Simulation summary

Compound	Space group	System	Method	Remark	Calculated max. energy gap near EF [eV]	Calculated HOMO-LUMO energy gap ΔEHL [eV]
In4Ga2P5As	Cm	neutral In vacancy (site 1 of 4), 36-atom cell	r2SCAN+D3(BJ)	doubtful: the moment doesn't fit the electron count, so bands are partly filled on this k-mesh	0.574	0.000